## FrCs3Br4 in Cmmm
B1WC results
calculated band gap: 5.43 eV

## AlIn4Sb5 in I-4m2
HSE06 results
calculated band gap: 0.62 eV

## zirconium germanate (ZrGeO4) in I41md
MS1 results
calculated band gap: 2.48 eV

## Rb2SnF2Cl4 in C2/m
HSE06 results
calculated band gap: 4.95 eV

## CaSr3H8 in I4/mmm
HSE12s results
calculated band gap: 1.52 eV

## alpha-quartz silica in P3221, shear strain of +2.25% between the [1-100] and [0001] directions
HSE06 results
calculated band gap: 7.66 eV
experiment: unstrained SiO2 (quartz, P3121): band gap = 9.0 eV (approximate)

## Na3KSe2 in P-4m2
r2SCAN+D4 results
calculated band gap: 2.58 eV

## NBrCl in P-1
evGW@r2SCAN results
calculated band gap: 5.50 eV

## Sb4GaP4As in Imm2
r2SCAN results
calculated band gap: 0.00 eV

## vanadium disulfide (VS2) in R-3m
HSE06 results
remark: doubtful
calculated band gap: 0.52 eV

## AuNiPt4 in P4/mmm
HSE06 results
calculated band gap: 0.00 eV

## LaNi3Cu2 in P6/mmm, +2.4% biaxial strain in the (0001) plane, other dimensions held
optB88-vdW results
calculated band gap: 0.00 eV
experiment: unstrained LaNi3Cu2 (Haucke compound, P6/mmm): band gap = 0 eV (a metal, no gap)